Q: What does DFT-HSE06 give for Al on Sc's site next to interstitial H in cubic Sc2O3 [Ia-3] (in its lowest form at each charge) (remark: not checked against measurements)?
A: The change in formation energy at a hydrostatic volume change of -1.5% (charge +1, Fermi level at the valence band top) is -101 meV, the change in formation energy at a hydrostatic volume change of +1.5% (charge +1, Fermi level at the valence band top) is 94 meV, the change in formation energy at -2% biaxial strain in the (001) plane in the most favourable orientation (charge +1, Fermi level at the valence band top) is -164 meV, the change in formation energy at +2% biaxial strain in the (001) plane in the most favourable orientation (charge +1, Fermi level at the valence band top) is 185 meV, the change in formation energy at -1% strain under uniaxial stress along [110] in the most favourable orientation (charge +1, Fermi level at the valence band top) is -32 meV and the change in formation energy at +1% strain under uniaxial stress along [110] in the most favourable orientation (charge +1, Fermi level at the valence band top) is 18 meV.

Q: What does DFT-HSE06 give for La on Hf's site next to interstitial Li in monoclinic HfO2 [P21/c] (in its lowest form at each charge) (remark: the supercell may bias an open shell's anisotropy; not checked against measurements)?
A: The change in formation energy at a hydrostatic volume change of -1.5% (charge +1, Fermi level at the valence band top) is 361 meV, the change in formation energy at a hydrostatic volume change of +1.5% (charge +1, Fermi level at the valence band top) is -406 meV, the change in formation energy at -2% biaxial strain in the (001) plane (charge +1, Fermi level at the valence band top) is 437 meV, the change in formation energy at +2% biaxial strain in the (001) plane (charge +1, Fermi level at the valence band top) is -514 meV, the change in formation energy at -1% strain under uniaxial stress along [100] (charge +1, Fermi level at the valence band top) is 55 meV and the change in formation energy at +1% strain under uniaxial stress along [100] (charge +1, Fermi level at the valence band top) is -70 meV.

Task: estimate the DFT-HSE06 result for a vanadium substitutional on Mg in B1 magnesium oxide (lowest-energy configuration for each charge state) (remark: the supercell may bias an open shell's anisotropy; not checked against measurements).
Answer: change in formation energy at a hydrostatic volume change of -1.5% (charge +2, Fermi level at the valence band top) 28 meV, change in formation energy at a hydrostatic volume change of +1.5% (charge +2, Fermi level at the valence band top) -27 meV, change in formation energy at -2% biaxial strain in the (001) plane in the most favourable orientation (charge +2, Fermi level at the valence band top) 130 meV, change in formation energy at +2% biaxial strain in the (001) plane in the most favourable orientation (charge +2, Fermi level at the valence band top) -27 meV, change in formation energy at -1% strain under uniaxial stress along [110] in the most favourable orientation (charge +2, Fermi level at the valence band top) 74 meV and change in formation energy at +1% strain under uniaxial stress along [110] in the most favourable orientation (charge +2, Fermi level at the valence band top) 74 meV

Task: estimate the DFT-HSE06 result for a C substitutional on N paired with a P substitutional on Si (C_N–P_Si) in sinoite (disilicon dinitride oxide) (lowest-energy configuration for each charge state) (remark: the pair may not be bound; not checked against measurements).
Answer: change in formation energy at a hydrostatic volume change of -1.5% (charge -2, Fermi level at the valence band top) 195 meV, change in formation energy at a hydrostatic volume change of +1.5% (charge -2, Fermi level at the valence band top) -185 meV, change in formation energy at -2% biaxial strain in the (001) plane (charge -2, Fermi level at the valence band top) 550 meV, change in formation energy at +2% biaxial strain in the (001) plane (charge -2, Fermi level at the valence band top) -498 meV, change in formation energy at -1% strain under uniaxial stress along [100] (charge -2, Fermi level at the valence band top) 65 meV and change in formation energy at +1% strain under uniaxial stress along [100] (charge -2, Fermi level at the valence band top) -75 meV

Q: What does DFT-HSE06 give for As on Si's site next to vanadium (V, which isn't a vacancy) on Si's site in 4H-SiC [P63mc] (in its lowest form at each charge) (remark: the pair may not be bound; not checked against measurements)?
A: The change in formation energy at a hydrostatic volume change of -1.5% (charge +2, Fermi level at the valence band top) is 87 meV, the change in formation energy at a hydrostatic volume change of +1.5% (charge +2, Fermi level at the valence band top) is -84 meV, the change in formation energy at -2% biaxial strain in the (001) plane (charge +2, Fermi level at the valence band top) is 396 meV, the change in formation energy at +2% biaxial strain in the (001) plane (charge +2, Fermi level at the valence band top) is -80 meV, the change in formation energy at -1% strain under uniaxial stress along [100] in the most favourable orientation (charge +2, Fermi level at the valence band top) is 181 meV and the change in formation energy at +1% strain under uniaxial stress along [100] in the most favourable orientation (charge +2, Fermi level at the valence band top) is 18 meV.

Task: estimate the DFT-HSE06 result for a Ru substitutional on Ga (Ru_Ga) in zincblende gallium phosphide (lowest-energy configuration for each charge state) (remark: not checked against measurements).
Answer: change in formation energy at a hydrostatic volume change of -1.5% (charge 0) -38 meV, change in formation energy at a hydrostatic volume change of +1.5% (charge 0) 37 meV, change in formation energy at -2% biaxial strain in the (001) plane in the most favourable orientation (charge 0) -144 meV, change in formation energy at +2% biaxial strain in the (001) plane in the most favourable orientation (charge 0) -19 meV, change in formation energy at -1% strain under uniaxial stress along [110] in the most favourable orientation (charge 0) -31 meV and change in formation energy at +1% strain under uniaxial stress along [110] in the most favourable orientation (charge 0) -39 meV

Q: What does DFT-HSE06 give for a C substitutional on Si paired with a Li interstitial (C_Si–Liᵢ) in α-quartz silica [P3₂21, trigonal] (lowest-energy configuration for each charge state) (remark: the supercell may bias an open shell's anisotropy; not checked against measurements)?
A: The change in formation energy at a hydrostatic volume change of -1.5% (charge 0) is 2 meV, the change in formation energy at a hydrostatic volume change of +1.5% (charge 0) is -1 meV, the change in formation energy at -2% biaxial strain in the (001) plane (charge 0) is 51 meV, the change in formation energy at +2% biaxial strain in the (001) plane (charge 0) is -49 meV, the change in formation energy at -1% strain under uniaxial stress along [100] in the most favourable orientation (charge 0) is -11 meV and the change in formation energy at +1% strain under uniaxial stress along [100] in the most favourable orientation (charge 0) is -53 meV.

Q: What does DFT-HSE06 give for a Ca substitutional on La paired with the O vacancy (Ca_La–V_O) in rhombohedral lanthanum aluminate (lowest-energy configuration for each charge state) (remark: rough, as the host's stress is far from linear; the supercell may bias an open shell's anisotropy; not checked against measurements)?
A: The change in formation energy at a hydrostatic volume change of -1.5% (charge 0) is -60 meV, the change in formation energy at a hydrostatic volume change of +1.5% (charge 0) is 48 meV, the change in formation energy at +2% biaxial strain in the (001) plane (charge 0) is 62 meV, the change in formation energy at -1% strain under uniaxial stress along [100] in the most favourable orientation (charge 0) is -24 meV and the change in formation energy at +1% strain under uniaxial stress along [100] in the most favourable orientation (charge 0) is 2 meV.

Q: What does DFT-HSE06 give for a Be substitutional on Ga paired with a Mg substitutional on Ga (Be_Ga–Mg_Ga) in monoclinic gallium oxide (lowest-energy configuration for each charge state) (remark: not checked against measurements)?
A: The change in formation energy at a hydrostatic volume change of -1.5% (charge 0) is -1 meV, the change in formation energy at a hydrostatic volume change of +1.5% (charge 0) is -11 meV, the change in formation energy at -2% biaxial strain in the (001) plane (charge 0) is -21 meV, the change in formation energy at +2% biaxial strain in the (001) plane (charge 0) is -87 meV, the change in formation energy at -1% strain under uniaxial stress along [100] (charge 0) is -18 meV and the change in formation energy at +1% strain under uniaxial stress along [100] (charge 0) is 9 meV.

Task: estimate the DFT-HSE06 result for interstitial Fe in zinc-blende GaAs [F-43m] (in its lowest form at each charge).
Answer: change in formation energy at a hydrostatic volume change of -1.5% (charge +1, Fermi level at the valence band top) 61 meV, change in formation energy at a hydrostatic volume change of +1.5% (charge +1, Fermi level at the valence band top) -57 meV, change in formation energy at -2% biaxial strain in the (001) plane in the most favourable orientation (charge +1, Fermi level at the valence band top) 166 meV, change in formation energy at +2% biaxial strain in the (001) plane in the most favourable orientation (charge +1, Fermi level at the valence band top) 36 meV, change in formation energy at -1% strain under uniaxial stress along [110] in the most favourable orientation (charge +1, Fermi level at the valence band top) 78 meV and change in formation energy at +1% strain under uniaxial stress along [110] in the most favourable orientation (charge +1, Fermi level at the valence band top) 7 meV